intermetallic CsNa2Bi in Pmmn | PET-OMAD-S+D3(BJ) (machine-learned potential) (remark: doubtful: it relaxed to a cell whose proportions differ from the given one's by over 8%) | G_VRH: 10.50 GPa | VRH-averaged elastic modulus E: 25.27 GPa | Poisson's ratio (Hill): 0.204
Cu2In2TeSeS2 in P1 | r²SCAN | G_VRH: 23.41 GPa | VRH-averaged elastic modulus E: 62.26 GPa | frequency of the highest optical mode at Γ in the computed cell: 327.1 cm⁻¹ | energy of mixing ΔE_mix (reference states: CuInSeS and CuInTeS, both in space group P1): 4.786 meV atom⁻¹ | Poisson's ratio (Hill): 0.330 | longitudinal sound velocity vl (polycrystalline): 4.134 km/s
intermetallic PtNiCu6 in C2/m | MACE-MPA-0 (machine-learned potential) | G_VRH: 54.04 GPa | VRH-averaged elastic modulus E: 145.0 GPa | Poisson's ratio (Hill): 0.341 | longitudinal sound velocity vl (polycrystalline): 4.585 km/s | polycrystalline shear wave velocity: 2.250 km/s | θD from the mean sound velocity: 325.5 K
intermetallic Rh3Cu3Ag in Cmcm | MACE-MPA-0 (machine-learned potential) | G_VRH: 58.28 GPa | VRH-averaged elastic modulus E: 154.5 GPa | frequency of the highest optical mode at Γ in the computed cell: 213.6 cm⁻¹ | energy of mixing ΔE_mix (reference states: Rh3Cu4 and Rh3Ag4, both in space group I4/mmm): 26.40 meV atom⁻¹ | Poisson's ratio (Hill): 0.326 | longitudinal sound velocity vl (polycrystalline): 4.659 km/s
CuAg3Hg2Sn2S4Se4 in P1 | PET-OMAD-S (machine-learned potential) | G_VRH: 14.54 GPa | VRH-averaged elastic modulus E: 40.13 GPa | frequency of the highest optical mode at Γ in the computed cell: 314.4 cm⁻¹ | energy of mixing ΔE_mix (reference states: Cu2HgSnS2Se2 and Ag2HgSnS2Se2, both in space group P1): 6.862 meV atom⁻¹ | Poisson's ratio (Hill): 0.380 | longitudinal sound velocity vl (polycrystalline): 3.483 km/s
intermetallic TaW3Co6 in P1 | PET-OMat-S (machine-learned potential) | G_VRH: 68.60 GPa | VRH-averaged elastic modulus E: 188.6 GPa | frequency of the highest optical mode at Γ in the computed cell: 320.4 cm⁻¹ | energy of mixing ΔE_mix (reference states: Ta2Co3 and W2Co3, both in space group Fdd2): -0.362 meV atom⁻¹ | Poisson's ratio (Hill): 0.375 | longitudinal sound velocity vl (polycrystalline): 4.933 km/s
hafnium zirconium nickel arsenide (Hf2Zr2Ni3As8) in P-4m2 | MACE-MPA-0 (machine-learned potential) | G_VRH: 59.04 GPa | VRH-averaged elastic modulus E: 154.4 GPa | C11: 212.8 GPa | C12: 98.79 GPa | C13: 105.2 GPa | C33: 165.2 GPa
alpha-rubidium azide in I4/mcm | PET-OMat-S (machine-learned potential) | G_VRH: 10.12 GPa | VRH-averaged elastic modulus E: 25.66 GPa | C11: 34.47 GPa | C12: 12.83 GPa | C13: 9.53 GPa | C33: 33.26 GPa
Ga2AlAsSb2 in C222 | GGA-PBEsol | G_VRH: 33.41 GPa | VRH-averaged elastic modulus E: 83.96 GPa | Poisson's ratio (Hill): 0.257 | calculated Vickers hardness (empirical relation): 5.044 GPa
SrTiO3 (strontium titanate) in R3m | r²SCAN | G_VRH: 75.37 GPa | VRH-averaged elastic modulus E: 194.3 GPa | C11: 309.8 GPa | C12: 100.9 GPa | C13: 70.45 GPa | C33: 282.7 GPa; vs observed: SrTiO3 (Pm-3m): Young's modulus = 267 GPa; SrTiO3 (perovskite, Pm-3m): shear modulus = 117 GPa (isotropic aggregate value)
intermetallic Ca3AgGa3Sn2 in P-62m | MACE-MPA-0 (machine-learned potential) | G_VRH: 20.35 GPa | VRH-averaged elastic modulus E: 52.49 GPa | C11: 63.34 GPa | C12: 33.90 GPa | C13: 25.91 GPa | C33: 76.09 GPa
intermetallic Co2Pd3Pt5Cu6 in P1 | EAM (force field) | G_VRH: 53.24 GPa | VRH-averaged elastic modulus E: 144.1 GPa | frequency of the highest optical mode at Γ in the computed cell: 252.0 cm⁻¹ | Poisson's ratio (Hill): 0.353 | longitudinal sound velocity vl (polycrystalline): 4.084 km/s | polycrystalline shear wave velocity: 1.946 km/s
Ba4GeTeI2 in P2/m | GGA-PBEsol | G_VRH: 12.16 GPa | VRH-averaged elastic modulus E: 30.74 GPa | Poisson's ratio (Hill): 0.264 | longitudinal sound velocity vl (polycrystalline): 2.771 km/s | polycrystalline shear wave velocity: 1.569 km/s | θD from the mean sound velocity: 149.2 K
scandium zirconium nitride (ScZr5N6) in C2/m | SevenNet-l3i5 (machine-learned potential) | G_VRH: 125.0 GPa | VRH-averaged elastic modulus E: 318.8 GPa | Poisson's ratio (Hill): 0.275 | longitudinal sound velocity vl (polycrystalline): 7.777 km/s | polycrystalline shear wave velocity: 4.331 km/s | θD from the mean sound velocity: 624.5 K
Y6P2SbAs3 in Cm | PET-OMAD-S (machine-learned potential) | G_VRH: 47.73 GPa | VRH-averaged elastic modulus E: 119.5 GPa | frequency of the highest optical mode at Γ in the computed cell: 284.9 cm⁻¹ | energy of mixing ΔE_mix (reference states: Y3PSb2 and Y3PAs2, both in space group P-3m1): 10.42 meV atom⁻¹ | Poisson's ratio (Hill): 0.252 | longitudinal sound velocity vl (polycrystalline): 5.136 km/s
RbAu2PSe4 in I222 | PET-OMAD-S (machine-learned potential) | G_VRH: 5.01 GPa | VRH-averaged elastic modulus E: 13.79 GPa | Poisson's ratio (Hill): 0.377 | longitudinal sound velocity vl (polycrystalline): 2.026 km/s | polycrystalline shear wave velocity: 0.901 km/s | θD from the mean sound velocity: 99.94 K